Formula & Symmetry & Method & Result \\
\hline
HfNb$_{8}$B$_{12}$ & Immm, no. 71 & r2SCAN meta-GGA & average QTAIM charge of Hf 1.73 e; average QTAIM charge of Nb 1.17 e; average QTAIM charge of B -0.93 e \\
CdZn$_{2}$(BO$_{3}$)$_{2}$ & P1, no. 1 & r2SCAN meta-GGA & average QTAIM charge of Cd 1.37 e; average QTAIM charge of Zn 1.37 e; average QTAIM charge of B 2.41 e; average QTAIM charge of O -1.49 e \\
Pd$_{2}$In$_{2}$Sn & Pmmn, no. 59 & r2SCAN meta-GGA & average QTAIM charge of Pd -0.72 e; average QTAIM charge of In 0.52 e; average QTAIM charge of Sn 0.41 e \\
Pt$_{2}$PdIn & I$\bar{4}$m2, no. 119 & r2SCAN meta-GGA & average QTAIM charge of Pt -0.44 e; average QTAIM charge of Pd -0.13 e; average QTAIM charge of In 1.01 e \\
Ba2PdPt3 & R-3m & r2SCAN meta-GGA & average QTAIM charge of Ba 1.23 e; average QTAIM charge of Pd -0.36 e; average QTAIM charge of Pt -0.70 e \\
InI$_{3}$ & C2/c, no. 15 & r2SCAN+rVV10 & average QTAIM charge of In 1.18 e; average QTAIM charge of I -0.39 e \\
Ca8NiIn2 & C2/m & r2SCAN meta-GGA & average QTAIM charge of Ca 1.17 e; average QTAIM charge of Ni -3.38 e; average QTAIM charge of In -3.00 e \\
Al$_{2}$Si$_{2}$O$_{7}$ & C2/c, no. 15 & r2SCAN meta-GGA & average QTAIM charge of Al 2.60 e; average QTAIM charge of Si 3.34 e; average QTAIM charge of O -1.70 e \\
Rh9Ir2Cu & P4/mmm & r2SCAN meta-GGA & average QTAIM charge of Rh 0.01 e; average QTAIM charge of Ir -0.14 e; average QTAIM charge of Cu 0.23 e \\
Sr2Pd3CuSi2 & P3m1 & r2SCAN meta-GGA & average QTAIM charge of Sr 1.40 e; average QTAIM charge of Pd -0.88 e; average QTAIM charge of Cu -0.22 e; average QTAIM charge of Si 0.03 e \\
Hf3Mn3Ge2Si & P-62m & r2SCAN meta-GGA & average QTAIM charge of Hf 1.45 e; average QTAIM charge of Mn 0.12 e; average QTAIM charge of Ge -1.69 e; average QTAIM charge of Si -1.31 e \\
RbSc(SeO3)2 & P63mc & r2SCAN meta-GGA & average QTAIM charge of Rb 0.89 e; average QTAIM charge of Sc 2.17 e; average QTAIM charge of Se 2.10 e; average QTAIM charge of O -1.21 e \\
AgCo$_{2}$Se$_{4}$ & Fd$\bar{3}$m, no. 227 & r2SCAN meta-GGA & average QTAIM charge of Ag 0.31 e; average QTAIM charge of Co 0.58 e; average QTAIM charge of Se -0.37 e \\
ZrCrP & Pnma, no. 62 & r2SCAN meta-GGA & average QTAIM charge of Zr 1.40 e; average QTAIM charge of Cr 0.42 e; average QTAIM charge of P -1.82 e \\
Sc$_{2}$RuZn$_{4}$ & P4/nmm, no. 129 & r2SCAN meta-GGA & average QTAIM charge of Sc 1.50 e; average QTAIM charge of Ru -1.04 e; average QTAIM charge of Zn -0.49 e \\
Y$_{3}$PdSi$_{3}$ & Imm2, no. 44 & r2SCAN meta-GGA & average QTAIM charge of Y 1.63 e; average QTAIM charge of Pd -1.45 e; average QTAIM charge of Si -1.15 e \\
U(PO4)F & Pnma & r2SCAN+U & average QTAIM charge of U 2.85 e; average QTAIM charge of P 3.89 e; average QTAIM charge of O -1.50 e; average QTAIM charge of F -0.76 e \\
Ca$_{3}$Pd$_{2}$Ge$_{7}$ & Cmmm, no. 65 & r2SCAN meta-GGA & average QTAIM charge of Ca 1.39 e; average QTAIM charge of Pd -0.85 e; average QTAIM charge of Ge -0.35 e \\
CsFePaN3 & P2_1/m & r2SCAN meta-GGA & average QTAIM charge of Cs 0.78 e; average QTAIM charge of Fe 1.16 e; average QTAIM charge of Pa 2.54 e; average QTAIM charge of N -1.49 e \\
Hf$_{3}$Fe$_{2}$Ga$_{4}$ & C2/m, no. 12 & r2SCAN meta-GGA & average QTAIM charge of Hf 1.37 e; average QTAIM charge of Fe -0.43 e; average QTAIM charge of Ga -0.82 e \\
Sr2Pd6AlSi & C2/m & r2SCAN meta-GGA & average QTAIM charge of Sr 1.44 e; average QTAIM charge of Pd -0.88 e; average QTAIM charge of Al 1.66 e; average QTAIM charge of Si 0.74 e \\
Zn$_{2}$CoF$_{6}$ & C2/c, no. 15 & r2SCAN+U & average QTAIM charge of Zn 1.53 e; average QTAIM charge of Co 1.56 e; average QTAIM charge of F -0.77 e \\
C$_{8}$H$_{15}$ClN$_{2}$O & P$\bar{1}$, no. 2 & r2SCAN+rVV10 & average QTAIM charge of C 0.42 e; average QTAIM charge of H 0.08 e; average QTAIM charge of O -1.14 e; average QTAIM charge of N -1.33 e; average QTAIM charge of Cl -0.80 e \\
La$_{4}$SiPSe$_{2}$ & P2/m, no. 10 & r2SCAN+rVV10 & average QTAIM charge of La 1.62 e; average QTAIM charge of Si -1.87 e; average QTAIM charge of P -1.81 e; average QTAIM charge of Se -1.40 e \\
CaY$_{2}$Mg & P4mm, no. 99 & r2SCAN meta-GGA & average QTAIM charge of Ca 1.13 e; average QTAIM charge of Mg -1.12 e \\
Rb3Ag2NiCl8 & P-3m1 & r2SCAN+U+rVV10 & average QTAIM charge of Rb 0.88 e; average QTAIM charge of Ag 0.67 e; average QTAIM charge of Ni 1.16 e; average QTAIM charge of Cl -0.64 e \\
Rb$_{2}$Ag$_{2}$HfTe$_{4}$ & C222, no. 21 & r2SCAN+rVV10 & average QTAIM charge of Rb 0.81 e; average QTAIM charge of Ag 0.03 e; average QTAIM charge of Hf 1.72 e; average QTAIM charge of Te -0.85 e \\
C$_{16}$H$_{15}$ClN$_{2}$O$_{6}$ & P$\bar{1}$, no. 2 & r2SCAN+rVV10 & average QTAIM charge of C 0.28 e; average QTAIM charge of H 0.17 e; average QTAIM charge of O -0.98 e; average QTAIM charge of N -0.47 e; average QTAIM charge of Cl -0.18 e \\
PrRhC$_{2}$ & Amm2, no. 38 & r2SCAN meta-GGA & average QTAIM charge of Pr 1.80 e; average QTAIM charge of Rh -0.23 e; average QTAIM charge of C -0.79 e \\
ScMn$_{2}$Si$_{2}$ & I4/mmm, no. 139 & r2SCAN meta-GGA & average QTAIM charge of Sc 1.60 e; average QTAIM charge of Mn 0.12 e; average QTAIM charge of Si -0.92 e \\
Sc$_{8}$P$_{3}$Se$_{4}$ & C2/m, no. 12 & r2SCAN meta-GGA & average QTAIM charge of Sc 1.51 e; average QTAIM charge of P -1.99 e; average QTAIM charge of Se -1.53 e \\
AgSbS2 & Fdd2 & r2SCAN meta-GGA & average QTAIM charge of Ag 0.48 e; average QTAIM charge of Sb 1.23 e; average QTAIM charge of S -0.86 e \\